Computed values

gaseous GeF⁻, triplet, anion of: fluorogermylidyne radical; ωB97X-D3(BJ); d(Ge–F): 1.854 Å
intermediate in the aqueous cleavage of the Ge-F bond of Ge(OH)3-F by HCl, 3 further explicit waters, etchant at 1 mol/L, its parts already together, associative path; at this point: adduct; B3LYP-D4/C-PCM; d(Ge–F) for the bond to the leaving group: 1.843 Å; new-bond length d(Ge–Cl): 2.379 Å; angle between the newly bound group and the leaving group at the reaction center: 179 °
first transition state in the aqueous cleavage of the Ge-F bond of [GeF4-F]⁻ by OH⁻, 3 further explicit waters, etchant at 1 mol/L, associative path; at this point: Ge-O forms and H transfer; B3LYP-D4/C-PCM (remark: continuum solvation is poor at so high a charge); d(Ge–F) for the bond to the leaving group: 1.762 Å; magnitude of the imaginary wavenumber: 78 1/cm; bond-forming Ge–O distance: 3.367 Å; bond angle between the attacking and departing groups: 171 °
gaseous GeF2, name: difluorogermylene; ωB97X-D3(BJ); r(Ge-F) (center to ligand): 1.747 Å; angle subtended at Ge by two F atoms: 97 °
intermediate in the aqueous cleavage of the Ge-F bond of [GeF5-F]²⁻ by water, 3 further explicit waters, in pure water, dissociative path; at this point: with the bond broken and nothing in its place; B3LYP-D4/C-PCM (remark: continuum solvation is poor at so high a charge); d(Ge–F) for the bond to the leaving group: 4.659 Å
gaseous GeF3⁺, singlet, cation of: trifluorogermyl radical; ωB97X-D3(BJ); r(Ge-F) (center to ligand): 1.651 Å; angle subtended at Ge by two F atoms: 120 °
gaseous GeF2Cl2, name: dichlorodifluorogermane; ωB97X-D3(BJ); r(Ge-F) (center to ligand): 1.708 Å; r(Ge-Cl) (center to ligand): 2.092 Å; angle subtended at Ge by two Cl atoms: 113 °; θ_Cl-Ge-F: 109 °; angle subtended at Ge by two F atoms: 106 °
gaseous GeF2Br⁻, singlet, anion of: bromodifluorogermyl radical; ωB97X-D3(BJ); r(Ge-F) (center to ligand): 1.807 Å; d(Ge–Br): 2.508 Å; θ_Br-Ge-F: 96 °; angle subtended at Ge by two F atoms: 95 °